Relaxed structures from a DFT study of Te on As's site in Ga3AlAs4 (P-43m)

They can include metastable forms and reference structures, such as a clean host or a free molecule. Learned potentials proposed many of the starting structures, and made any amorphous part.

A periodic cell (Al6As23Ga18Te, charge +1), relaxed in r2SCAN:
48
Lattice="-5.6712 -5.6712 5.6712 -5.6712 5.6712 5.6712 -5.6712 0 -11.3425" pbc="T T T"
As -7.117 1.397 -7.073
Ga -8.377 -2.706 -5.808
Al -5.65 0.022 -5.668
Ga -8.523 2.829 -5.662
As -9.924 1.409 -4.258
Te -9.917 -4.242 -4.247
As -7.056 -1.391 -4.244
Ga -2.84 -0.015 -2.851
Ga -11.327 2.83 -2.858
Ga -8.502 0.011 -2.84
Ga -5.652 2.819 -2.829
Ga -11.477 -2.701 -2.709
As -7.057 -4.236 -1.395
As -9.905 -1.389 -1.391
As -4.253 -1.415 -1.418
As -12.731 1.399 -1.444
As -7.085 1.415 -1.421
As -9.939 4.225 -1.391
Ga -8.503 -2.839 0.012
Al -11.325 0.022 0.022
Al -5.676 -0.007 -0.013
Ga -8.496 2.816 0.012
As -9.912 -4.254 1.418
As -12.725 -1.447 1.397
As -7.086 -1.412 1.411
As -9.909 1.414 1.434
As -4.269 1.418 1.395
As -7.085 4.25 1.412
Ga -5.675 -2.837 2.814
Ga -8.499 -0.012 2.842
Ga -2.854 0.018 2.802
Ga -11.319 2.833 2.83
Ga -5.679 2.821 2.82
Ga -14.044 -0.134 2.962
As -7.112 -4.238 4.225
As -4.274 -1.39 4.222
As -7.087 1.414 4.249
As -4.244 4.233 4.228
As -9.926 -1.414 4.252
Al -5.785 5.566 5.557
Ga -8.526 -2.841 5.664
Al -11.333 -0.009 5.682
Al -5.673 0.012 5.668
Ga -8.517 2.821 5.656
As -7.12 -1.391 7.065
As -9.933 1.423 7.082
As -7.113 4.232 7.095
Ga -8.529 0.018 8.495

A periodic cell (Al6As23Ga18Te, charge -1), relaxed in r2SCAN with forces of up to 0.13 eV/Å left:
48
Lattice="-5.6712 -5.6712 5.6712 -5.6712 5.6712 5.6712 -5.6712 0 -11.3425" pbc="T T T"
As -7.1 1.343 -7.087
Ga -8.438 -2.764 -5.732
Al -5.661 -0.008 -5.683
Ga -8.535 2.745 -5.646
As -7.054 -1.408 -4.245
As -9.962 1.38 -4.214
Te -10.037 -4.153 -4.117
Ga -2.829 -0.005 -2.868
Ga -8.474 0.002 -2.826
Ga -11.346 2.852 -2.835
Ga -12.179 -1.962 -1.973
As -9.785 -1.429 -1.412
As -4.239 -1.417 -1.433
As -12.756 1.435 -1.439
As -7.054 1.432 -1.424
As -9.91 4.234 -1.406
Al -11.35 -0.085 -0.087
Ga -8.453 -2.847 0.004
Al -5.657 -0.001 -0.012
Ga -8.506 2.799 0.008
As -9.901 -4.256 1.392
As -12.749 -1.469 1.405
As -7.068 -1.408 1.421
As -9.962 1.394 1.389
As -4.24 1.408 1.397
As -7.076 4.251 1.389
Ga -11.312 -2.84 2.823
Ga -5.664 -2.822 2.828
Ga -8.512 0.023 2.805
Ga -2.833 -0.023 2.818
Ga -11.314 2.824 2.824
Ga -5.664 2.832 2.805
Ga -14.09 -0.098 2.88
As -7.084 -4.263 4.222
As -9.909 -1.413 4.225
As -7.083 1.424 4.224
As -4.224 4.214 4.221
As -4.266 -1.406 4.252
As -12.718 1.402 4.251
Ga -8.509 -2.846 5.64
Al -5.681 5.604 5.589
Al -11.314 0.002 5.662
Al -5.69 0.002 5.669
Ga -8.509 2.82 5.65
As -7.093 -1.423 7.002
As -9.941 1.44 7.08
As -7.084 4.245 7.056
Ga -8.49 -0.008 8.454

A periodic cell (Al12As47Ga36Te, charge +1), relaxed in r2SCAN:
96
Lattice="5.6712 11.3425 5.6712 5.6712 5.6712 -11.3425 -5.6712 11.3425 -5.6712" pbc="T T T"
Te 1.429 18.447 -15.583
Ga 2.971 16.878 -14.04
As 4.252 24.108 -12.76
As 1.401 15.568 -12.73
Al 0 11.348 -11.342
Ga 2.85 14.165 -11.323
Al 0.008 17.026 -11.329
Ga 2.831 19.849 -11.316
As 4.222 9.959 -9.939
As 1.415 12.763 -9.928
As 7.088 12.777 -9.924
As -1.414 15.603 -9.934
As 4.261 15.599 -9.923
As 1.416 18.433 -9.91
As 7.088 18.437 -9.924
As 4.257 21.274 -9.921
As 7.085 24.089 -9.926
Ga -0.007 8.513 -8.504
Ga 2.814 11.363 -8.494
Ga 0.017 14.195 -8.525
Ga 5.667 14.183 -8.496
Ga 2.846 17.015 -8.501
Ga 5.671 19.851 -8.504
Ga 2.835 22.687 -8.504
Ga 5.673 25.502 -8.513
Ga 5.532 8.647 -8.37
As 4.22 7.079 -7.059
As 1.407 9.932 -7.084
As 7.103 9.957 -7.057
As -1.389 12.75 -7.12
As 4.249 12.763 -7.083
As 1.418 15.605 -7.092
As 7.086 15.6 -7.086
As 4.255 18.438 -7.085
As 9.903 18.448 -7.108
As 1.417 21.273 -7.087
As 7.082 21.276 -7.088
As 4.253 24.103 -7.086
Ga -2.7 14.318 -5.809
Ga 2.837 2.842 -5.677
Al -0.001 5.677 -5.67
Ga 2.816 8.524 -5.651
Al 0.013 11.355 -5.662
Al 5.661 11.361 -5.652
Ga 2.837 14.19 -5.673
Ga 8.483 14.163 -5.671
Al 0.018 17.032 -5.68
Al 5.664 17.013 -5.675
Ga 8.483 19.848 -5.668
Ga 2.838 19.858 -5.674
As 1.413 7.091 -4.255
As -1.39 9.897 -4.268
As 4.25 9.934 -4.251
As 1.431 12.762 -4.253
As 4.254 15.602 -4.253
As 1.429 18.432 -4.262
As 7.072 18.433 -4.255
As 4.258 21.275 -4.257
As 7.079 12.761 -4.24
As -1.387 15.628 -4.239
As 9.901 15.578 -4.243
Ga 2.848 5.691 -2.856
Ga -0.002 19.834 -2.858
Ga 2.829 22.691 -2.857
Ga -2.833 5.668 -2.832
Ga 0.018 8.494 -2.82
Ga 5.668 8.519 -2.833
Ga 2.84 11.344 -2.823
Ga 0.025 14.178 -2.838
Ga 5.668 14.187 -2.832
Ga 2.837 17.015 -2.835
Ga 8.484 17.02 -2.841
As 1.402 4.288 -1.448
As -1.414 7.086 -1.414
As 4.258 7.092 -1.42
As 1.418 9.928 -1.409
As -1.391 12.781 -1.389
As 4.255 12.766 -1.414
As 1.42 15.603 -1.412
As 7.083 15.603 -1.412
As 4.255 18.431 -1.417
As 1.427 21.248 -1.44
Al 0.008 5.689 0.009
Ga 2.845 8.511 -0.002
Al 0.015 11.342 0.016
Al 5.666 11.342 -0.006
Ga 2.837 14.18 0.002
Al -0.008 17.012 -0.006
Ga 2.828 19.83 0.004
As 4.255 9.929 1.416
As 7.085 12.762 1.403
As 4.254 15.604 1.413
Ga 2.83 5.692 2.831
Ga 2.823 11.339 2.824
Ga 5.673 14.177 2.814
Al 5.561 11.236 5.562

A periodic cell (Al6As23Ga18Te, charge +1), relaxed in HSE06:
48
Lattice="-5.6712 -5.6712 5.6712 -5.6712 5.6712 5.6712 -5.6712 0 -11.3425" pbc="T T T"
As -7.117 1.397 -7.073
Ga -8.377 -2.706 -5.808
Al -5.65 0.022 -5.668
Ga -8.523 2.829 -5.662
As -9.924 1.409 -4.258
Te -9.917 -4.242 -4.247
As -7.056 -1.391 -4.244
Ga -2.84 -0.015 -2.851
Ga -11.327 2.83 -2.858
Ga -8.502 0.011 -2.84
Ga -5.652 2.819 -2.829
Ga -11.477 -2.701 -2.709
As -7.057 -4.236 -1.395
As -9.905 -1.389 -1.391
As -4.253 -1.415 -1.418
As -12.731 1.399 -1.444
As -7.085 1.415 -1.421
As -9.939 4.225 -1.391
Ga -8.503 -2.839 0.012
Al -11.325 0.022 0.022
Al -5.676 -0.007 -0.013
Ga -8.496 2.816 0.012
As -9.912 -4.254 1.418
As -12.725 -1.447 1.397
As -7.086 -1.412 1.411
As -9.909 1.414 1.434
As -4.269 1.418 1.395
As -7.085 4.25 1.412
Ga -5.675 -2.837 2.814
Ga -8.499 -0.012 2.842
Ga -2.854 0.018 2.802
Ga -11.319 2.833 2.83
Ga -5.679 2.821 2.82
Ga -14.044 -0.134 2.962
As -7.112 -4.238 4.225
As -4.274 -1.39 4.222
As -7.087 1.414 4.249
As -4.244 4.233 4.228
As -9.926 -1.414 4.252
Al -5.785 5.566 5.557
Ga -8.526 -2.841 5.664
Al -11.333 -0.009 5.682
Al -5.673 0.012 5.668
Ga -8.517 2.821 5.656
As -7.12 -1.391 7.065
As -9.933 1.423 7.082
As -7.113 4.232 7.095
Ga -8.529 0.018 8.495

A periodic cell (Al6As23Ga18Te, net moment 1 μB), relaxed in HSE06:
48
Lattice="-5.6712 -5.6712 5.6712 -5.6712 5.6712 5.6712 -5.6712 0 -11.3425" pbc="T T T"
As -7.116 1.396 -7.078
Ga -8.368 -2.682 -5.817
Al -11.339 0.012 -5.667
Al -5.66 0.016 -5.676
Ga -8.52 2.84 -5.666
As -9.921 1.409 -4.258
Te -9.91 -4.242 -4.246
As -7.052 -1.386 -4.238
Ga -2.84 -0.005 -2.851
Ga -11.328 2.843 -2.859
Ga -8.505 0.009 -2.844
Ga -5.651 2.813 -2.83
Ga -11.481 -2.68 -2.704
As -7.056 -4.241 -1.39
As -9.901 -1.383 -1.387
As -4.254 -1.42 -1.42
As -12.73 1.398 -1.448
As -7.086 1.417 -1.421
As -9.942 4.225 -1.385
Ga -8.503 -2.848 0.012
Al -11.332 0.018 0.014
Al -5.677 -0.003 -0.014
Ga -8.496 2.81 0.015
As -9.918 -4.256 1.413
As -12.723 -1.445 1.395
As -7.085 -1.419 1.409
As -1.444 -1.434 1.42
As -9.914 1.412 1.433
As -4.271 1.415 1.393
As -7.084 4.249 1.409
Ga -5.675 -2.844 2.814
Ga -8.496 -0.004 2.842
Ga -2.853 0.011 2.804
Ga -11.322 2.823 2.834
Ga -5.681 2.817 2.817
Ga -14.044 -0.142 2.963
As -7.109 -4.24 4.229
As -4.284 -1.382 4.223
As -4.25 4.234 4.228
As -9.926 -1.418 4.251
As -7.086 1.417 4.255
Al -5.775 5.566 5.566
Ga -8.526 -2.847 5.662
Al -11.328 -0.003 5.683
Ga -8.521 2.817 5.658
As -7.121 -1.386 7.058
As -9.93 1.418 7.086
Ga -8.524 0.007 8.499

A periodic cell (Al6As23Ga18Te, charge -1), relaxed in HSE06:
48
Lattice="-5.6712 -5.6712 5.6712 -5.6712 5.6712 5.6712 -5.6712 0 -11.3425" pbc="T T T"
As -7.094 1.341 -7.085
Ga -8.441 -2.763 -5.729
Al -5.657 -0.013 -5.685
Ga -8.533 2.743 -5.649
As -7.048 -1.408 -4.245
As -9.966 1.379 -4.207
Te -10.052 -4.141 -4.125
Ga -2.821 -0.004 -2.867
Ga -8.469 0.004 -2.826
Ga -11.357 2.849 -2.83
Ga -12.162 -1.976 -1.988
As -15.553 -1.445 -1.445
As -9.779 -1.426 -1.408
As -4.241 -1.41 -1.436
As -12.762 1.427 -1.432
As -7.049 1.432 -1.427
As -9.91 4.228 -1.41
Al -11.352 -0.088 -0.09
Ga -8.45 -2.851 0.013
Al -5.661 -0.001 -0.014
Ga -8.502 2.799 0.005
As -9.91 -4.258 1.401
As -12.759 -1.464 1.393
As -7.067 -1.405 1.422
As -9.96 1.392 1.383
As -4.248 1.407 1.401
As -7.074 4.246 1.389
Ga -11.318 -2.827 2.821
Ga -5.668 -2.827 2.827
Ga -8.514 0.021 2.806
Ga -2.833 -0.021 2.823
Ga -11.312 2.82 2.825
Ga -5.66 2.84 2.816
Ga -14.097 -0.09 2.875
As -7.081 -4.267 4.231
As -9.908 -1.413 4.231
As -4.271 -1.406 4.249
As -7.081 1.421 4.22
As -12.718 1.4 4.255
Ga -8.511 -2.849 5.642
Ga -8.507 2.824 5.641
Al -5.681 5.601 5.597
Al -11.314 -0.001 5.664
Al -5.688 0.006 5.666
As -7.091 -1.424 6.997
As -9.938 1.443 7.073
As -7.093 4.242 7.059
Ga -8.486 -0.004 8.448

A periodic cell (Al6As23Ga18Te, charge +1), relaxed in DD-RSH-CAM:
48
Lattice="-5.6712 -5.6712 5.6712 -5.6712 5.6712 5.6712 -5.6712 0 -11.3425" pbc="T T T"
As -7.113 1.393 -7.069
Ga -8.377 -2.706 -5.808
Al -5.65 0.023 -5.668
Ga -8.523 2.829 -5.663
Te -9.921 -4.246 -4.251
As -9.927 1.405 -4.261
As -7.051 -1.387 -4.249
Ga -2.84 -0.016 -2.851
Ga -11.327 2.83 -2.858
Ga -8.502 0.01 -2.841
Ga -5.652 2.819 -2.83
Ga -11.477 -2.701 -2.71
As -9.91 -1.384 -1.386
As -4.258 -1.411 -1.413
As -12.726 1.395 -1.441
As -7.081 1.411 -1.418
As -9.944 4.229 -1.385
Ga -8.503 -2.839 0.012
Al -11.325 0.023 0.022
Al -5.677 -0.006 -0.012
Ga -8.496 2.816 0.011
As -9.915 -4.258 1.414
As -12.72 -1.443 1.392
As -7.082 -1.408 1.406
As -9.912 1.41 1.43
As -4.272 1.414 1.392
As -7.081 4.254 1.408
Ga -5.675 -2.837 2.814
Ga -8.499 -0.013 2.842
Ga -2.854 0.017 2.802
Ga -11.319 2.834 2.83
Ga -5.678 2.821 2.819
Ga -14.044 -0.135 2.962
As -7.108 -4.242 4.228
As -4.278 -1.385 4.227
As -4.249 4.238 4.233
As -9.931 -1.409 4.257
As -12.724 1.431 4.28
As -7.083 1.41 4.253
Al -5.785 5.567 5.558
Ga -8.527 -2.842 5.663
Al -11.333 -0.008 5.682
Al -5.673 0.014 5.669
Ga -8.517 2.821 5.656
As -7.115 -1.387 7.061
As -9.936 1.419 7.078
As -7.108 4.236 7.09
Ga -8.529 0.017 8.494

A periodic cell (Al6As23Ga18Te, charge -1), relaxed in DD-RSH-CAM with forces of up to 0.11 eV/Å left:
48
Lattice="-5.6712 -5.6712 5.6712 -5.6712 5.6712 5.6712 -5.6712 0 -11.3425" pbc="T T T"
As -7.082 1.334 -7.09
Ga -8.448 -2.77 -5.721
Al -5.654 -0.018 -5.684
Ga -8.529 2.74 -5.655
As -7.049 -1.408 -4.246
As -9.971 1.382 -4.211
Te -10.083 -4.114 -4.099
Ga -2.819 -0.003 -2.866
Ga -8.472 0.006 -2.831
Ga -11.36 2.852 -2.828
Ga -12.155 -1.986 -1.996
As -15.553 -1.441 -1.442
As -9.784 -1.43 -1.411
As -4.242 -1.406 -1.433
As -12.761 1.42 -1.428
As -7.049 1.428 -1.425
As -9.909 4.232 -1.411
Al -11.347 -0.087 -0.089
Ga -8.452 -2.856 0.013
Al -5.661 -0.001 -0.014
Ga -8.502 2.8 0.005
As -9.915 -4.262 1.399
As -12.757 -1.461 1.386
As -7.067 -1.402 1.417
As -9.964 1.391 1.381
As -4.252 1.404 1.401
As -7.071 4.25 1.386
Ga -11.319 -2.826 2.822
Ga -5.669 -2.826 2.826
Ga -8.515 0.023 2.806
Ga -2.833 -0.024 2.821
Ga -11.312 2.822 2.828
Ga -5.661 2.841 2.816
Ga -14.104 -0.082 2.864
As -7.075 -4.27 4.235
As -9.908 -1.41 4.237
As -7.078 1.418 4.223
As -4.272 -1.405 4.254
As -12.719 1.397 4.253
Ga -8.51 -2.854 5.643
Ga -8.507 2.823 5.643
Al -5.672 5.608 5.604
Al -11.315 0.003 5.664
Al -5.684 0.007 5.665
As -7.076 -1.431 6.992
As -9.939 1.439 7.074
As -7.087 4.246 7.054
Ga -8.481 -0.01 8.444

A periodic cell (Al6As23Ga18Te, net moment 1 μB), relaxed in DD-RSH-CAM:
48
Lattice="-5.6712 -5.6712 5.6712 -5.6712 5.6712 5.6712 -5.6712 0 -11.3425" pbc="T T T"
As -7.112 1.391 -7.075
Ga -8.368 -2.683 -5.817
Al -11.34 0.013 -5.666
Al -5.66 0.018 -5.675
Ga -8.52 2.839 -5.667
As -9.925 1.405 -4.262
As -4.251 1.412 -4.262
Te -9.914 -4.246 -4.25
As -7.047 -1.382 -4.242
Ga -2.84 -0.006 -2.852
Ga -11.328 2.843 -2.859
Ga -8.506 0.007 -2.844
Ga -5.651 2.813 -2.831
Ga -11.481 -2.68 -2.704
As -9.905 -1.378 -1.381
As -4.258 -1.415 -1.415
As -12.726 1.394 -1.444
As -7.082 1.413 -1.417
As -9.947 4.229 -1.38
Ga -8.503 -2.849 0.011
Al -11.332 0.019 0.015
Al -5.678 -0.002 -0.013
Ga -8.496 2.809 0.014
As -12.718 -1.441 1.39
As -7.081 -1.415 1.404
As -1.44 -1.43 1.416
As -9.917 1.408 1.43
As -4.275 1.411 1.39
As -7.079 4.253 1.404
Ga -5.675 -2.844 2.814
Ga -8.496 -0.005 2.841
Ga -2.853 0.01 2.804
Ga -11.322 2.823 2.834
Ga -5.681 2.817 2.816
Ga -14.044 -0.143 2.963
As -7.105 -4.245 4.232
As -4.288 -1.378 4.228
As -4.254 4.239 4.233
As -9.93 -1.413 4.257
As -12.723 1.426 4.285
As -7.081 1.413 4.258
Al -5.776 5.567 5.567
Ga -8.527 -2.848 5.662
Al -11.328 -0.002 5.684
Ga -8.521 2.816 5.658
As -7.116 -1.382 7.054
As -9.934 1.414 7.083
Ga -8.524 0.005 8.499
